Task: estimate the LAK on r²SCAN geometries result for an O atom (bonded to 2 In and 1 Zn; 3.24 Å from the defect) at interstitial H (charge -1; as H on metal; nearest metals Ga at 1.6 Å, In at 2.2 Å, Zn at 3.5 Å, Zn at 3.8 Å and In at 4.0 Å) in underdense amorphous InGaZnO<sub>4</sub> of density 4.75 g/cm³ (remark: such values missed their lab check; a learned potential made the glass; usually not the lowest form at this charge).
Answer: nuclear quadrupole coupling constant C_Q of ¹⁷O 3.74 MHz